Simulation summary

With DFT-PBEsol, we obtain for RuGe in C2/m (+2% uniaxial strain along [001], other dimensions held) a mean nearest-neighbor separation of 2.507 Å, a min. Ru–1NN distance of 2.468 Å and a longest Ru bond length in the first coordination shell of 3.135 Å.

Calculations on V₂TeSe₆ in P3̄1m with LAK yield a net spin moment of 0.25 Bohr magnetons per atom.